Calculated properties

crystal, case, theory, remark, result
"dehydrated amorphous SiO2 with strained, exposed Si sites and 1.4 free OH/nm²", "C atom (in C3H8N; bonded to 2 H, N and C; one of 2 alike) of reacted Hf(NEtMe)4 (split into C6H16HfN2 (on O and Si) and 2 × C3H8N (on Si)), coverage = 0.69/nm2", HSE06 ΔSCF on r2SCAN+rVV10 geometries, "not checked against measurements; one small patch, and a learned potential made the glass; the surface is metastable, as it has a lower form; other products may be lower", "C 1s XPS peak shift in binding energy, referenced to C with bonds to 2 H, N and C in Hf(NEtMe)4 vapour 0.32 eV"
β-Si3N4(0001) termination carrying 6.0 NH2 + 6.0 NH per nm², "C atom (in C3H7Cl2Si; bonded to 2 H and 2 C) of the adsorbed product of the step N-H* + Si(nPr)Cl3 → N-Si(nPr)Cl2* + HCl, coverage = 0.67/nm2", r2SCAN ΔSCF on r2SCAN+rVV10 geometries, not checked against measurements; the product may have lower forms, core-level C 1s binding-energy shift (relative to C bonded to 2 H and 2 C in gaseous Si(nPr)Cl3) -1.92 eV; initial-state part of the C 1s shift (relative to C bonded to 2 H and 2 C in gaseous Si(nPr)Cl3) -0.91 eV; final-state (screening) part of the C 1s shift (relative to C bonded to 2 H and 2 C in gaseous Si(nPr)Cl3) -1.01 eV
clean monoclinic HfO2(001) surface, "C atom (in C3H9Si; bonded to 3 H and Si; one of 3 alike) of reacted SiMe3Cl (split into C3H9Si (on O) and Cl (on Hf)), coverage = 0.95/nm2", HSE06 ΔSCF on r2SCAN+rVV10 geometries, "not checked against measurements; the surface is metastable, as it has a lower form; other products may be lower", C 1s BE shift referenced to C attached to 3 H and one Si in chlorotrimethylsilane vapor -0.82 eV
bare RuAl(110), "C atom (bonded to 3 H and Si; one of 3 alike) of intact adsorbed SiMe3(OMe), coverage 1.00 per nm²", r2SCAN ΔSCF on r2SCAN+rVV10 geometries, "not checked against measurements; at best metastable, as a reacted form is lower; the hole is probably overscreened in this small cell; a charge-transfer final state, so the main line may lie higher", "core-level C 1s binding-energy shift (relative to C bonded to 3 H and Si in gaseous SiMe3(OMe), after adding the adsorbate-free surface's work function) 0.28 eV; final-state (screening) part of the C 1s shift (relative to C bonded to 3 H and Si in gaseous SiMe3(OMe), after adding the adsorbate-free surface's work function) -1.14 eV"
bare α-Al2O3(0001), "C atom (in C3H5O2; bonded to 2 O and C) of reacted EtCOOH (split into C3H5O2 (on Al) and H (on O)), coverage 0.73 per nm²", HSE06 ΔSCF on r2SCAN+rVV10 geometries, "not checked against measurements; other products may be lower; less sure, as electrons probably drifted into a level that the hole pulls down", core-level C 1s binding-energy shift (relative to C bonded to 2 O and C in gaseous EtCOOH) -1.11 eV
clean W(110) surface, "C atom (in C8H22MoN4; bonded to 3 H and N; one of 5 alike) of reacted Mo(NMe2)4 (split into C8H22MoN4 (on W) and 2 × H (on W)), coverage = 0.88/nm2", RPBE ΔSCF on r2SCAN+rVV10 geometries, not checked against measurements; other products may be lower, "core-level C 1s binding-energy shift (relative to C bonded to 3 H and N in gaseous Mo(NMe2)4, after adding the adsorbate-free surface's work function) -0.66 eV"
clean Ru(0001) surface, "C atom (bonded to 3 H and O) of intact adsorbed MeOH, coverage = 0.99/nm2", RPBE ΔSCF on r2SCAN+rVV10 geometries, not checked against measurements, "core-level C 1s binding-energy shift (relative to C bonded to 3 H and O in gaseous MeOH, after adding the adsorbate-free surface's work function) -1.41 eV"
clean monoclinic ZrO2(-111) surface, "C atom (bonded to 2 H, N and C, and to Zr of the surface) of intact adsorbed Hf(NEtMe)4, coverage = 0.75/nm2", HSE06 ΔSCF on r2SCAN+rVV10 geometries, not checked against measurements, "C 1s XPS peak shift in binding energy, referenced to C with bonds to 2 H, N and C in Hf(NEtMe)4 vapour -0.07 eV"
pristine NiAl (110) facet, "C atom (bonded to 3 H and C; one of 3 alike) of intact adsorbed GaEt3, coverage = 1.08/nm2", PBEsol ΔSCF on r2SCAN+rVV10 geometries, "not checked against measurements; at best metastable, as a reacted form is lower", "C 1s BE shift referenced to C with 3 H and one C as bonded neighbours in triethylgallium vapour, after addition of the adsorbate-free substrate's work function -1.24 eV"
clean Pt(111) surface, "C atom (in C5MoO5; bonded to O and Mo, and to Pt of the surface; one of 3 alike) of the adsorbed product of the step Mo(CO)6 → Mo(CO)5* + CO*, coverage = 0.94/nm2", RPBE ΔSCF on r2SCAN+rVV10 geometries, not checked against measurements; the program warned about the relaxation's electronic state; the product may have lower forms, "chemical shift ΔE_b of the C 1s photoelectron line after adding the work function of the surface without adsorbates, taking C attached to O and Mo in gas-phase Mo hexacarbonyl as zero -2.19 eV"
uncovered (111) face of CoSi2 with a terminal silicon–cobalt–silicon trilayer, "C atom (bonded to 3 H and C; C-C 1.54 Å) of intact adsorbed AlEt3, coverage = 0.91/nm2", r2SCAN ΔSCF on r2SCAN+rVV10 geometries, "not checked against measurements; at best metastable, as a reacted form is lower", "core-level C 1s binding-energy shift (relative to C bonded to 3 H and C in gaseous AlEt3, after adding the adsorbate-free surface's work function) -0.92 eV; initial-state part of the C 1s shift (relative to C bonded to 3 H and C in gaseous AlEt3, after adding the adsorbate-free surface's work function) 1.28 eV; final-state (screening) part of the C 1s shift (relative to C bonded to 3 H and C in gaseous AlEt3, after adding the adsorbate-free surface's work function) -2.20 eV"
clean Si(100)-p(2×2) with buckled dimers, "C atom (bonded to H and 2 C; one of 4 alike) of intact adsorbed MgCp2, coverage = 0.85/nm2", PBEsol ΔSCF on r2SCAN+rVV10 geometries, "not checked against measurements; partly dissociated, with a bond stretched by over 18%; less sure, as electrons probably drifted into a level that the hole pulls down", "ΔE_B(C 1s) relative to C bound to H, 2 C and Mg in the free Mg(C5H5)2 molecule -0.76 eV"